Calculated properties

The scandium-nitrogen pair (Sc_Al–N_i) in wurtzite aluminum nitride (charge +2, spin 1/2, about Cs symmetry, nucleus: Al with 4 N at 1.86 to 1.92 Å, 3.37 Å from the atom with the most spin, mean of 2 alike) was studied in HSE06, where its quadrupole coupling eQVzz/h of ²⁷Al equals 4.33 MHz, its field-gradient asymmetry η equals 0.57 and its net spin on the atom (in its Voronoi cell) equals 0.001 electrons.